[HISS] interstitial H near the interface of SiO2 on the polar faces of GaN, 1.8 Å into amorphous SiO2 from interface 1, Ga face (0001) of GaN against SiO2, bonded to 1 O at charge +1 and to 1 Si at charge -1 (remark: one site in one model; includes a wider rearrangement of the stack; its depth differs with its charge; the same calculation in HSE06 missed its lab check): +1/-1 trap level above the GaN valence band edge = 3.00 eV
[HSE06] an O vacancy with added H near the interface of HfO2 on GaN(0001), 0.8 Å into the amorphous HfO2 from interface 1, the Ga face, (0001), of GaN against HfO2 (remark: one site in one model; a metastable level; includes a wider rearrangement of the stack; this method missed its lab check): 0/-1 trap level above the GaN valence band edge = 2.68 eV
[TASK] Mg substituting for Ga near the interface of Al2O3 on GaN(0001), interface 1 (Al2O3 on Ga-polar GaN(0001)), 6.2 Å into the GaN (remark: one site in one model; one charge is only metastable; the same calculation in HSE06 missed its lab check): 0/-1 trap level above the GaN valence band edge = -0.26 eV
[HSE06] gallium on the silicon site near the interface of Si3N4 on polar-face GaN, 4.0 Å into amorphous Si3N4 from interface 1 (Ga face, (0001), of GaN), site bonded to 4 N (remark: one site in one model; its rebonding leaves an atom further out short of a bond; involves a charge at which the stack's own anions bond to each other; this method missed its lab check): +1/-1 trap level above the GaN valence band edge = 1.03 eV, (+1/-1) charge transition level below the CBM of GaN = 2.18 eV, +1/-1 CTL referenced to the VBM of amorphous Si3N4 = 0.61 eV, energy from the +1/-1 transition level up to the amorphous Si3N4 CBM = 3.83 eV
[r2SCAN] O vacancy with 2 N in place of 2 O beside it near the interface of Al2SiO5 on GaN(0001), interface 1, GaN (0001) (Ga face)/amorphous Al2SiO5, d = 0.8 Å into the Al2SiO5 (remark: one site in one model; a metastable level in HSE06; involves a charge at which two N have bonded as N2 or its anion; the defect moves or rebonds away from this site; includes a wider rearrangement of the stack; an unsure charge correction; the same calculation in HSE06 missed its lab check): +3/+2 trap level above the GaN valence band edge = 1.85 eV